Be11 Fe6 Gd2 (R-3m) / r2SCAN / maximum on-site magnetic moment 7.22 μB / saturation magnetic polarisation Js 0.11 T / abs(P(EF)) 9 % / energy gain of the FM state over the most stable alternative spin configuration -72 meV per magnetic atom